formula	case	theory	min. Ge-Ge bond distance [Å]	longest Ge-Ge bond distance [Å]	bond length between surface Ge and adsorbate O [Å]
bare Ge(100) p(2×2) surface with tilted dimers	surface Ge atom (bonded to 3 Ge, and to O of the adsorbate; 0.6 Å below the adsorbate-free surface's top heavy atom) beside intact adsorbed HCOOH, adsorbate coverage of 0.78 per nm²	r²SCAN+rVV10	2.47	2.57	2.09